First-principles data

According to DFT-r2SCAN, Zr2TiPd2Ni2As4 (Pm) has a formation energy of -0.87 eV per atom.